Simulation summary

| Crystal | Symmetry | Method | E_form [eV atom⁻¹] |
|---|---|---|---|
| triclinic C₂₀H₂₄N₂O₁₀ | P1̄ | r2SCAN+rVV10 | -0.46 |